DFT results

PdNi3Ge2Si2 (No. 6), pressure: 7.5 GPa
functional: GGA-PBEsol
longest Pd bond length in the first coordination shell: 2.941 angstrom
volumetric strain: -4.071 %

Sn2Pt3Se10 (No. 164), fixed Ti2Pt3Se10 cell
functional: PBE+D3(BJ)
nearest-neighbor distance averaged over all atoms: 2.572 angstrom
average nearest-neighbor distance at the 6-coordinate Sn site: 2.685 angstrom

ordered Mg0.5Zn0.5O (No. 156)
functional: MACE-MPA-0+D3(BJ) (machine-learned potential)
ΔHf: -2.2 eV per atom

Zr2S3Se (P3m1)
functional: LDA
electron effective mass m*: 0.60 m0

Na3P (No. 225), fixed Na3As cell
functional: GGA-PBE
lowest optical phonon frequency at Γ (imaginary shown as negative): 78.23 cm-1

SnTi2SiO8 (No. 35)
functional: HSEsol
computed direct gap Eg,dir: 3.329 eV

Hf2SeSF4 (No. 123), [001], [110] shear strain component = +5.4%
functional: GGA-PBE
nearest-neighbor distance averaged over all atoms: 2.178 angstrom
shortest S nearest-neighbour distance: 2.419 angstrom
longest S bond length in the first coordination shell: 2.425 angstrom

FeCoPtNi (Pmmm), +2.4% biaxial strain in the (010) plane, other dimensions held
functional: EAM (force field)
strain energy per atom: 15.30 meV per atom
average in-plane normal stress (+ tensile, − compressive): 8.248 GPa

MnFe2Ni3 (No. 123)
functional: MEAM (force field)
lowest optical phonon frequency at Γ (imaginary shown as negative): 81.54 cm-1

Sr5Zr3Si8 (No. 5)
functional: vdW-DF-cx
computed electronic band gap: 0.0 eV

CdMnCl4, sheet, +1.2% biaxial strain in its plane
functional: GGA-PBEsol
magnetic moment: 0.8 Bohr magnetons per atom

GaSbSeTe2 (Imm2)
functional: GGA-PBE
ΔHf: -0.1 eV per atom